Calculated properties

| crystal | space group | functional | density of states within about 0.2 eV of the Fermi energy [states/eV per atom] | mean carrier speed at the Fermi energy [10⁵ m/s] |
|---|---|---|---|---|
| La2ZnSi | Fm-3m | BLYP | 0.760 | 3.550 |